monoclinic Nb2PdPt6 (space group No. 12)
functional: r²SCAN
formation energy: -0.58 eV per atom

orthorhombic Hf3NiIr2ZnGa2 (space group No. 38)
functional: r²SCAN
formation energy: -0.79 eV per atom

triclinic C14H12CdN4O2S2 (space group No. 2)
functional: r2SCAN+rVV10
formation energy: -0.10 eV per atom

K5Pb24 (space group I-43m)
functional: r²SCAN
formation energy: -0.16 eV per atom